DFT results

* L12 PdAu₃: LDA+SOC (remark: doubtful: it includes the strain energy of another functional's geometry) relative energy vs. the Pmm2 polymorph -29.29 meV per atom